Computed values

When the initial uptake of (1-ethyl-1,4-cyclohexadiene)(ethylbenzene)ruthenium after the inhibitor butylphosphonic acid (100 Pa; a layer with a one-molecule gap in each cell wherever it stays) on bare TiN(100) versus amorphous SiO2 with 4.1 OH per nm² (precursor at 10 Pa) is calculated with transition-state theory on r2SCAN+rVV10 (no better than guessing on published processes) (remark: this method missed its lab check on sticking probabilities; first steps on ideal surfaces, not a film's selectivity; one patch of a glass that a learned potential made; the limits are for a further step that takes 1 s or no time; the reference surface relaxed to a lower form; the slab has a lower form; this approach missed its lab check on selectivity; uptake on SiO2 is rough; uptake on TiN(100) may be too low), the lower limit of log10 of the uptake rate on TiN(100) over that on SiO2 at 150 °C is -50.2, the lower limit of log10 of the uptake rate on TiN(100) over that on SiO2 at 250 °C is -40.3, the lower limit of log10 of the uptake rate on TiN(100) over that on SiO2 at 350 °C is -33.5, the upper end of the estimated range of log10 of the TiN(100)-to-SiO2 uptake rate ratio at 150 °C is -39.3, the upper end of the estimated range of log10 of the TiN(100)-to-SiO2 uptake rate ratio at 250 °C is -32.7 and the upper end of the estimated range of log10 of the TiN(100)-to-SiO2 uptake rate ratio at 350 °C is -27.7.